Simulation summary

Te_As in ZB indium arsenide (q = +1) was studied in DFT-r2SCAN (remark: the host's gap nearly or wholly closes in this functional), where its on-site force constant of Te (in any direction) equals 6.6 eV/Å².